Computed values

Task: estimate the HSE06 result for a neutral S vacancy (site 4 of 4) in a sheet of ScPS4 (36-atom cell).
Answer: calculated widest gap near the Fermi level 2.554 eV and calculated gap between filled and empty levels 2.554 eV

Q: What does HSEsol give for the (110) facet of Zr-Ir-Cu-Al compound ZrIrCuAl (F-43m) (film 8.9 angstroms in thickness)?
A: The work function is 3.95 eV.

Task: estimate the PBEsol result for a V_Mg^× center in Mg-Ag-Ga compound MgAg2Ga5 (Pbam) (32-atom supercell).
Answer: mean outward shift of the defect site's first shell of neighbours -0.220 Å and largest shift of a host atom 0.800 Å

Q: What does WC give for a Cu_i^× center in gold tin antimonide (Au2SnSb2) (R-3m) (35-atom supercell)?
A: The density of states within about 0.4 eV of the Fermi level is 0.472 states/eV per atom.